Computed values

| Crystal | Space group | System | Functional | Remark | Energy of formation [eV per atom] | expt. |
|---|---|---|---|---|---|---|
| In2GaAlAs3P | #8 | - | SevenNet-l3i5 (machine-learned potential) | - | -0.3 | - |
| In2IClBr4 | #1 | - | LDA | doubtful: it includes the strain energy of another functional's geometry | -1.1 | - |
| Ti3Cu4Sn2 | P-62m | - | r2SCAN+SOC | - | -0.1 | - |
| CoIrPt8 | #83 | - | SevenNet-0 (machine-learned potential) | - | 0.0 | - |
| Ga3Al2AsP4 | #44 | - | LDA | doubtful: it includes the strain energy of another functional's geometry | -0.5 | - |
| Sr2TaNbO7 | #8 | - | PBEsol | - | -3.0 | - |
| ordered Pd4Te0.5S0.5 | #81 | - | PET-MAD-S 1.6 (machine-learned potential) | - | -0.2 | - |
| Pt3Cu2 | #164 | - | r²SCAN | - | -0.1 | - |
| MgCdZnSe3 | #44 | - | PBEsol | - | -0.8 | - |
| Mg2Cd2Se3S | #25 | - | LDA | - | -0.9 | - |
| MgHg2Se2Te | Imm2 | - | HSE06 | - | -0.6 | - |
| Mg6SeTe5 | #146 | - | PBEsol+D3(BJ) | doubtful: it includes the strain energy of another functional's geometry | -0.8 | - |
| MoZr3Nb2N6 | #187 | - | PBEsol | - | -1.4 | - |
| CaGaSi | #47 | - | PBEsol | - | -0.5 | - |
| gallium monosulfide | #194 | starting prototype: NiAs | RPA@r2SCAN | - | -0.5 | GaS (hexagonal, P63/mmc): formation enthalpy -209.2 kJ/mol, or -1.084 eV/atom (298 K) |
| La2Y2O4TeSe | #38 | - | r2SCAN+D3(BJ) | - | -3.4 | - |
| barium orthothiosilicate | #40 | - | PET-OMAD-S (machine-learned potential) | - | -1.6 | - |
| CdSiN2 | #122 | - | MS0 | - | -0.6 | - |
| Li3AgCl4 | #160 | - | PET-OMat-S (machine-learned potential) | - | -1.6 | - |
| Ca3Sc2Os | P4/mmm | - | PBEsol | - | -0.1 | - |
| Cs4Sr4AsPBi2 | #107 | - | AM05 | doubtful: it includes the strain energy of another functional's geometry | -0.7 | - |
| VRuPdAu | #47 | - | LDA | doubtful: it includes the strain energy of another functional's geometry | 0.0 | - |
| PtNi5 | Cmmm | - | PET-OMat-S (machine-learned potential) | - | 0.0 | - |
| Tl4As3Bi | #215 | - | PBEsol+D3(BJ) | - | 0.3 | - |